At the r2SCAN meta-GGA level, TaSbO₅ (Cc, no. 9) shows a self-trapping energy EST for electrons of 0.08 eV and an electron polaron level below the CBM of 1.11 eV. At the r2SCAN meta-GGA level, the AlV₃O₆ (21-31) surface (R-3, no. 148) (remark: may be polar) shows a surface energy per unit area of 1.4 J/m².